Simulation summary

DFT (r2SCAN) predicts that AgAuCuIn [Pmm2] (superlattice with 1/1 periodicity) has a density of 11.66 g/cm³, a mean distance to the nearest neighbour of 2.799 Å, a lattice constant a of 4.578 Å, a lattice constant b of 6.276 Å, a lattice constant c of 4.789 Å and a mean distance from Ag to its 12 nearest neighbours of 2.929 Å.